monoclinic NaAu2F7 [C2/c, monoclinic] | r²SCAN | n(Au 5d) per atom summed over filled states: 8.6 | Au 5d-band center vs. VBM (occupied states): -2.63 eV | n(F 2p) per atom summed over filled states: 5.6 | F 2p-band center vs. VBM (occupied states): -2.61 eV
Sc2Ti4Ga3N3 [C2/c] | r²SCAN | n(Sc 3d) per atom summed over filled states: 1.7 | occupied Sc 3d band centre relative to EF: -2.71 eV | n(Ti 3d) per atom summed over filled states: 2.7 | occupied Ti 3d band centre relative to EF: -2.68 eV | n(Ga 4s) per atom summed over filled states: 1.1 | occupied Ga 4s band centre relative to EF: -6.80 eV
NaMg2AlF8 [Cmmm] | r²SCAN | n(Al 3p) per atom summed over filled states: 0.5 | Al 3p-band center vs. VBM (occupied states): -3.46 eV | n(F 2p) per atom summed over filled states: 5.8 | F 2p-band center vs. VBM (occupied states): -1.84 eV
triclinic C9H10ClNO5S [P-1, triclinic] | r2SCAN+rVV10 | n(C 2p) per atom summed over filled states: 2.7 | C 2p-band center vs. VBM (occupied states): -4.97 eV | n(H 1s) per atom summed over filled states: 0.6 | H 1s-band center vs. VBM (occupied states): -5.47 eV | n(O 2p) per atom summed over filled states: 4.6 | O 2p-band center vs. VBM (occupied states): -3.57 eV
cubic LaRuGa3 [Pm-3m, cubic] | r²SCAN | n(La 5d) per atom summed over filled states: 2.4 | occupied La 5d band centre relative to EF: -2.44 eV | n(La 4f) per atom summed over filled states: 0.2 | occupied La 4f band centre relative to EF: -1.32 eV | n(Ru 4d) per atom summed over filled states: 7.4 | occupied Ru 4d band centre relative to EF: -1.77 eV
orthorhombic Sc11Cu4In9 [Cmmm, orthorhombic] | r²SCAN | n(In 5p) per atom summed over filled states: 2.6 | occupied In 5p band centre relative to EF: -2.63 eV
orthorhombic Ba2AlSbSe5 [Cmc21, orthorhombic] | r2SCAN+rVV10 | n(Ba 5p) per atom summed over filled states: 6.0 | Ba 5p-band center vs. VBM (occupied states): -12.58 eV | n(Al 3p) per atom summed over filled states: 1.7 | n(Sb 5s) per atom summed over filled states: 1.9 | Sb 5s-band center vs. VBM (occupied states): -7.98 eV | n(Sb 5p) per atom summed over filled states: 2.4
rhombohedral Ba2Pb(OH)6 [R-3, rhombohedral] | r2SCAN+rVV10 | n(O 2p) per atom summed over filled states: 5.2 | O 2p-band center vs. VBM (occupied states): -3.08 eV | n(H 1s) per atom summed over filled states: 0.3 | H 1s-band center vs. VBM (occupied states): -5.74 eV